Computed values

Task: estimate the TASK result for RbAlPH (space group P6_3mc, #186) (-1.5% equibiaxial strain in (0001)).
Answer: computed band gap 3.32 eV

Task: estimate the r2SCAN meta-GGA result for lonsdaleite-type tin (-1% equibiaxial strain in (0001)).
Answer: lattice constant a 4.584 Å, lattice constant c 7.659 Å, density 5.658 g/cm³, mean distance to the nearest neighbour 2.822 Å, shortest distance from Sn to its first shell of neighbours 2.822 Å and longest distance from Sn to its first shell of neighbours 2.849 Å
When unstrained Sn (body-centred tetragonal, I41/amd) is measured, the density is 7.28 g/cm³.

Q: What does HSE06 hybrid DFT give for CaAgGe (space group P6_3/mmc, #194) (remark: doubtful)?
A: The density of states within about 0.2 eV of the Fermi level is 0.488 states/eV per atom.

Task: estimate the r2SCAN meta-GGA result for InAl3AsSb3 (space group R3m, #160) (fixed InAl3PSb3 cell).
Answer: lowest optical phonon at the zone centre (negative if imaginary) 55.35 cm⁻¹

Task: estimate the PET-OMAD-S+D3(BJ) (machine-learned potential) result for BiSb3S4Te2 (space group Cm, #8).
Answer: bulk modulus 47 GPa

Q: What does optB88-vdW give for Rb4HClBr2 (space group P2/m, #10)?
A: The mean electron effective mass is 1.36 electron masses.

Task: estimate the PET-OMat-S (machine-learned potential) result for MnCo2Sn (space group Fm-3m) (+1.12% shear strain between [110] and [001]).
Answer: energy relative to the unstrained cell 0.592 meV/atom and shear stress 1.247 GPa

Task: estimate the MACE-MPA-0 (machine-learned potential) result for Pt2PdSi (space group Fmmm, #69).
Answer: volume 14.8 Å³ per atom

Task: estimate the HSE06 hybrid DFT result for LaCuAl2Ga (space group I4mm) (-3% biaxial strain in the (001) plane) (remark: without LO-TO splitting).
Answer: highest zone-center phonon frequency 292 cm⁻¹

Q: What does DFT (PBEsol) give for Sc2YAl2N5 (space group R3m, #160) (remark: doubtful: the gap is so narrow that the bands may be crossed or inverted)?
A: The computed smallest direct gap is 1.036 eV.

Q: What does PET-MAD-S 1.6 (machine-learned potential) give for BaMgGa3 (space group I-4m2, #119)?
A: The lowest optical phonon at the zone centre (negative if imaginary) is 76.51 cm⁻¹.

Q: What does DFT-LDA give for Li2BaSrSb2 (space group P-4m2, #115)?
A: The hole mass (harmonic mean over directions) is 0.958 m_e.